- cubic NaPd<sub>2</sub> [Fd-3m]: r2SCAN+SOC calculated band gap 0.00 eV
- orthorhombic Cs<sub>2</sub>VI<sub>3</sub>F [Immm]: r²SCAN atomic volume 37.2 Å³ per atom